First-principles data

At the r2SCAN level, PtZnGa (I4/mmm) shows a net magnetic moment μ of 0.0 Bohr magnetons per atom.
According to r2SCAN+rVV10, Mg2Fe2O5 (Cmcm) has a D_calc of 4.60 g/cc, an energy above the lowest-energy combination of other phases of 85 meV atom⁻¹ and a cohesive energy of 5.32 eV/atom.